Within ωB97M-V//ωB97X-D3(BJ), the gas-phase dissociative electron attachment e⁻ + TeH(OtBu) → Te(OtBu)⁻ + H (remark: not checked against measurements) is found to have a thermodynamic threshold (T = 0 K) of 0.74 eV.

the gas-phase dissociative electron attachment e⁻ + InCl2(iPr-amd) → InCl(iPr-amd)⁻ + Cl (iPr-amd: N,N'-diisopropylacetamidinato) was studied in ωB97M-V//ωB97X-D3(BJ) (remark: not checked against measurements), where its thermodynamic threshold (T = 0 K) equals 1.88 eV.

the gas-phase dissociative electron attachment e⁻ + Se(OH)(OtBu) → Se(OH) + OtBu⁻ was studied in r2SCAN-D4//ωB97X-D3(BJ) (remark: not checked against measurements), where its thermodynamic threshold (T = 0 K) equals 0.66 eV.

Within PBE0-D3(BJ)//ωB97X-D3(BJ), the gas-phase dissociative electron attachment e⁻ + Zr(NCO)(NMe2)3 → Zr(NMe2)3⁻ + NCO (remark: not checked against measurements) is found to have a thermodynamic threshold (T = 0 K) of 5.31 eV.

the gas-phase dissociative ionization e⁻ + FeBr2(CO)2 → FeBr2(CO)⁺ + CO + 2 e⁻ was studied in CCSD(T)//ωB97X-D3(BJ) (remark: not checked against measurements), where its thermodynamic threshold (T = 0 K) equals 9.72 eV.

the gas-phase EI fragmentation MgH(NiPr2) + e⁻ → [Mg(NiPr2)]⁺ (rearrangement ion) + H + 2e⁻ was studied in CCSD(T)//ωB97X-D3(BJ) (remark: not checked against measurements), where its thermodynamic threshold (T = 0 K) equals 9.46 eV.

Within PBE0-D3(BJ)//ωB97X-D3(BJ), the gas-phase dissociative ionization e⁻ + CoFCl(tmeda) → CoCl(tmeda) + F⁺ + 2 e⁻ (tmeda: tetramethylethylenediamine) (remark: not checked against measurements) is found to have a thermodynamic threshold (T = 0 K) of 22.55 eV.

Within PBE0-D3(BJ)//ωB97X-D3(BJ), the gas-phase dissociative electron attachment e⁻ + Mg(SiMe3)Cl → Mg(SiMe3)⁻ + Cl (remark: not checked against measurements) is found to have a thermodynamic threshold (T = 0 K) of 3.89 eV.

Within CCSD(T)//ωB97X-D3(BJ), dissociative electron attachment to gas-phase ZrF4(OH2) yielding ZrF3(OH2)⁻ + F (remark: not checked against measurements) is found to have a thermodynamic threshold (T = 0 K) of 5.96 eV.

the gas-phase dissociative ionization e⁻ + SbCl2(NHtBu) → SbCl2 + NHtBu⁺ (rearranged) + 2 e⁻ was studied in CCSD(T)//ωB97X-D3(BJ) (remark: not checked against measurements), where its thermodynamic threshold (T = 0 K) equals 7.80 eV.

Within B2GP-PLYP-D3(BJ)//ωB97X-D3(BJ), the gas-phase dissociative electron attachment e⁻ + TaO(OH)(OtBu)2 → TaO(OtBu)2⁻ + OH (remark: not checked against measurements) is found to have a thermodynamic threshold (T = 0 K) of 4.54 eV.

Within PBE0-D3(BJ)//ωB97X-D3(BJ), the gas-phase ion-pair formation e⁻ + VCpF → VF⁺ + Cp⁻ + e⁻ (remark: not checked against measurements) is found to have a thermodynamic threshold (T = 0 K) of 10.26 eV.

Within ωB97M-V//ωB97X-D3(BJ), the gas-phase dissociative electron attachment e⁻ + NbF4(OtBu) → NbF3(OtBu)⁻ + F (remark: not checked against measurements) is found to have a thermodynamic threshold (T = 0 K) of 4.11 eV.

Within PBE0-D3(BJ)//ωB97X-D3(BJ), the gas-phase dissociative ionization e⁻ + TiCl3(dmp) → TiCl3 + dmp⁺ (rearranged) + 2 e⁻ (dmp: 3-dimethylaminopropyl) (remark: not checked against measurements) is found to have a thermodynamic threshold (T = 0 K) of 7.71 eV.

the gas-phase dissociative ionization e⁻ + Ta(NMe2)5 → Ta(NMe2)4 + NMe2⁺ (rearranged) + 2 e⁻ was studied in PBE0-D3(BJ)//ωB97X-D3(BJ) (remark: not checked against measurements), where its thermodynamic threshold (T = 0 K) equals 8.60 eV.

the gas-phase ion-pair formation e⁻ + guan → (CH3)2CHNCNCH(CH3)2⁻ + NMe2⁺ (rearranged) + e⁻ (parent molecule: the neutral radical of the N,N'-diisopropyl-2-dimethylamidoguanidinato ligand) was studied in PBE0-D3(BJ)//ωB97X-D3(BJ) (remark: not checked against measurements), where its thermodynamic threshold (T = 0 K) equals 7.05 eV.